Ge3O8Sn in Immm was studied in GAM, where its direction-averaged optical dielectric constant equals 4.230 and its n_∞ (orientational average) equals 2.057. AlGaS2Se in Cm was studied in GGA-PBEsol, where its atomic volume equals 22 Å^3/atom.